At the PBE0-D3(BJ) level, the gas-phase reaction ZrCpCl3 → ZrCl3 + Cp (remark: not checked against measurements) shows a ΔS_rxn at 298 K and 1 bar of 191 J/(mol K). At the r2SCAN level, an O atom (bonded to 3 Ga; 3.31 Å from the defect) at interstitial H (charge -1; as H on metal; nearest metals Ga at 1.5 Å, In at 2.7 Å, Ga at 2.8 Å, Ga at 3.5 Å and Ga at 3.6 Å) in amorphous In-Ga oxide (In:Ga = 1:2) (remark: not checked against measurements; a learned potential made the glass; usually not the lowest form at this charge; includes a lasting rearrangement of the glass; without the cell's charged background, about 0.2 eV higher per unit of positive charge; with the core hole its sign may differ) shows an initial-state oxygen 1s core-electron binding energy minus its mean value in the film without defects of 0.06 eV and an initial-state oxygen 1s core-electron binding energy minus that of the same atom without the defect of 0.19 eV.